Calculated properties

When Zn substituting for In (Zn_In) in In2AlP3 (I-4m2) (1-in-10 replacement) is calculated with PBEsol, the a-axis length is 4.029 angstrom, the unit-cell parameter c is 17.14 angstrom, the ⟨d⟩ from the doped site to its 4 NNs is 2.362 angstrom and the volume change per atom is -1.753 %.

When Hf3C2N (Immm) is calculated with PBEsol, the a-axis length is 3.234 angstrom, the cell parameter along the b axis is 4.562 angstrom and the unit-cell parameter c is 9.701 angstrom.

We ran r2SCAN on F substituting for O (F_O) (site 1 of 3) in BaSrTa2O6 (P4/mmm) (1-in-24 replacement) and found that its a-axis length is 4.061 angstrom, its unit-cell parameter c is 8.174 angstrom, its ⟨d⟩ from the doped site to its 2 NNs is 2.141 angstrom and its volume change per atom is 0.622 %.

We ran PBEsol on Ga substituting for Si (site 2 of 3) in Zr2Ti2Si3Ge (P1) (1 in 12) and found that its a-axis length is 3.686 angstrom, its cell parameter along the b axis is 5.176 angstrom, its unit-cell parameter c is 7.285 angstrom, its ⟨d⟩ from the doped site to its 9 NNs is 2.712 angstrom and its volume change per atom is 0.510 %.